Simulation summary

compound; system; functional; remark; ¹¹⁵In quadrupolar coupling constant C_Q [MHz]; asymmetry η_Q of the quadrupole coupling tensor
amorphous InGaZnO₄ cooled from the melt at 270 K/ps; "In atom (neighbours O at 2.16, 2.20, 2.21, 2.28 and 2.47 Å; H at 1.73 Å; nearest metal Zn at 2.81 Å; 1.73 Å from the defect) at an O vacancy holding two H (charge 0; as two H on metals; the missing O was bonded to 1 In, 1 Ga and 2 Zn; nearest metals Ga at 1.9 Å, Zn at 2.1 Å, Zn at 3.1 Å, In at 3.3 Å and In at 3.4 Å)"; LAK on r²SCAN geometries; "such values missed their lab check, which had only other elements; a learned potential made the glass; includes a lasting rearrangement of the glass"; -392; 0.75